First-principles data

aqueous Sc(OH)F(H2O)-OSc(OH)2(H2O) + H3PO4 reaction (Sc–O cleavage, Sc2O3 cluster model), 3 additional explicit water molecules, 1 M etchant, pathway in which the metal first binds the incoming group; LC-ωPBE-D3(BJ)/SMD//B3LYP-D4 (remark: this method missed its lab check; includes the metal's uptake of water; the metal may hold too few waters; forms with a further bridge, which can be much lower, were left out); Gibbs free energy of the reactant complex relative to the separated reactants at 25 °C -121.0 kJ mol⁻¹; ΔG of TS1 for Sc-O bond formation at 25 °C with respect to the separate reactants -110.4 kJ mol⁻¹; free energy of intermediate 1 (bond not yet cleaved, new ligand other than water bound to the metal) at 25 °C with respect to the separated reactants -152.1 kJ mol⁻¹; Gibbs free energy of TS2 (Sc–O bond formation) relative to the separated reactants at 25 °C -128.2 kJ mol⁻¹; ΔG(separated reactants → Int2) at 25 °C, with the bond still intact and a new ligand other than water on the metal -151.1 kJ mol⁻¹
Si-H bond oxidation by H2O2 together with F⁻ in water, with the Si(SiH3)(OH)2-H cluster representing silicon, 1 mol dm⁻³ preassociated etchant, 3 further water molecules treated explicitly, oxidation in more than one elementary step; PBE0-D3(BJ)/SMD//B3LYP-D4 (remark: this method missed its lab check); Gibbs free energy of the reactant complex relative to the separated reactants at 25 °C -2.8 kJ mol⁻¹; G_rel of the 1st TS (Si–O formation with 2-fold H transfer, 25 °C, separated reactants as reference) 83.2 kJ mol⁻¹; Gibbs free energy change for forming the intermediate adduct from the separated reactants at 25 °C 38.9 kJ mol⁻¹; free energy of the second transition state with respect to the isolated reactants, H–O bond making, Si–H bond breaking, O–O bond breaking and 2 H transfers, 25 °C 81.6 kJ mol⁻¹; relative Gibbs energy of the post-reaction complex (25 °C, separated reactants as zero) -436.2 kJ mol⁻¹
H3O⁺-driven hydrolytic Si–C bond breaking in aqueous solution for Si(OH)3–CF3, a cluster model of an unexposed or plasma-treated low-k film, 3 additional explicit water molecules, 1 M etchant, associative mechanism; ωB97M-V/SMD//B3LYP-D4 (remark: this method missed its lab check; probably too high, as the hydronium must stay beside the bond); Gibbs free energy of the reactant complex relative to the separated reactants at 25 °C 31.2 kJ mol⁻¹; relative Gibbs energy of TS1 (Si-O bond forming and H transfer, 25 °C, separated reactants taken as zero) 100.4 kJ mol⁻¹; Gibbs free energy change for forming the intermediate adduct from the separated reactants at 25 °C 85.7 kJ mol⁻¹; Gibbs free energy change from the separate reactants to transition state 2 (Si–C bond rupture with 2 H transfers) at 25 °C 146.5 kJ mol⁻¹; relative Gibbs energy of the post-reaction complex (25 °C, separated reactants as zero) -70.6 kJ mol⁻¹
the aqueous cleavage of the Al-N bond of Al(OH)2(H2O)-NH2 (a cluster model of AlN) by HBr, 3 further explicit waters, etchant at 1 mol/L, its parts already together, a path on which the metal first binds the new group; r2SCAN-D4/SMD//B3LYP-D4 (remark: this method missed its lab check; includes the metal's uptake of water; the metal may hold too few waters); Gibbs free energy of the reactant complex relative to the separated reactants at 25 °C -23.9 kJ mol⁻¹; relative Gibbs energy of TS1 (Al-Br bond forming and H transfer, 25 °C, separated reactants taken as zero) -5.2 kJ mol⁻¹; intermediate free energy referenced to the free reactants (bond not yet broken, entering group other than water bonded to the metal, 25 °C) -3.7 kJ mol⁻¹; G(TS2) − G(separated reactants) for the Al–N bond-breaking step at 25 °C 37.1 kJ mol⁻¹; relative Gibbs energy of the post-reaction complex (25 °C, separated reactants as zero) -16.2 kJ mol⁻¹
water-induced Ti–O bond scission in aqueous Ti(OH)2F-OTi(OH)3 (a molecular model of TiO2), model with 3 extra explicit waters, bond hydrolysis in pure water; ωB97M-V/C-PCM//B3LYP-D4 (remark: this method missed its lab check; includes the metal's uptake of water; the metal may hold too few waters; forms with a further bridge, which can be much lower, were left out); Gibbs free energy of the reactant complex relative to the separated reactants at 25 °C -31.0 kJ mol⁻¹; free energy change from the separate reactants to the Ti-O bond-breaking transition state at 25 °C 28.9 kJ mol⁻¹; relative Gibbs energy of the post-reaction complex (25 °C, separated reactants as zero) 4.9 kJ mol⁻¹
aqueous-phase scission of the germanium–oxygen bond in Ge(OGeH3)(OH)2-OGeH3 (a molecular model for GeO2) by the HF2⁻ ion, 3 additional explicit water molecules, 1 M etchant, associative mechanism; ωB97M-V/SMD//B3LYP-D4 (remark: this method missed its lab check); Gibbs free energy of the reactant complex relative to the separated reactants at 25 °C 21.6 kJ mol⁻¹; ΔG of TS1 for Ge-F bond formation at 25 °C with respect to the separate reactants 29.9 kJ mol⁻¹; free energy of intermediate 1 (adduct) at 25 °C with respect to the separated reactants 9.2 kJ mol⁻¹; ΔG of TS2 vs. separated reactants (H transfer, 25 °C) 26.6 kJ mol⁻¹; Gibbs free energy of the second intermediate (adduct) relative to the separated reactants at 25 °C 13.2 kJ mol⁻¹; ΔG(separated reactants → Ge-O cleavage TS3) at 25 °C 29.8 kJ mol⁻¹
water-induced Si–O bond scission in aqueous Si(OSiH3)(OH)2-OSiH3 (a molecular model of SiO2), extra explicit H2O: 2, medium: pure water, mechanism: associative; r2SCAN-D4/SMD//B3LYP-D4 (remark: this method missed its lab check); Gibbs free energy of the reactant complex relative to the separated reactants at 25 °C 8.8 kJ mol⁻¹; ΔG of TS1 for Si-O bond formation at 25 °C with respect to the separate reactants 54.5 kJ mol⁻¹; free energy of intermediate 1 (adduct) at 25 °C with respect to the separated reactants 50.6 kJ mol⁻¹; Gibbs free energy of the second intermediate (adduct) relative to the separated reactants at 25 °C 75.2 kJ mol⁻¹; relative Gibbs energy of the post-reaction complex (25 °C, separated reactants as zero) 21.0 kJ mol⁻¹
aqueous-phase reaction in which HO2⁻ oxidizes the Ge-Ge bond of the germanium model cluster GeH2(GeH3)-GeH3, +2 explicit H2O, 1 M etchant, 1-step oxidation; r2SCAN-D4/SMD//B3LYP-D4 (remark: this method missed its lab check); Gibbs free energy of the reactant complex relative to the separated reactants at 25 °C 27.2 kJ mol⁻¹; Gibbs energy of the transition state relative to the separated reactants (2 Ge-O bonds form, Ge-Ge breaks, O-O breaks and H transfer, 25 °C) 78.3 kJ mol⁻¹; relative Gibbs energy of the post-reaction complex (25 °C, separated reactants as zero) -315.9 kJ mol⁻¹